Calculated properties

Crystal, Symmetry, Case, Theory, Adsorption energy of CO by r2SCAN [eV]
Zr2CN, P4/mmm, "(1 1 0) surface, slab: large", r2SCAN, -0.934
Rh5B4, P6_3/mmc, (0001) surface, r2SCAN, -1.936
Zr4CN3, R-3m, "(01-18) surface, slab: large", r2SCAN, -1.07
Pt3Fe13, Amm2, (0 0 1) surface, r2SCAN, -1.809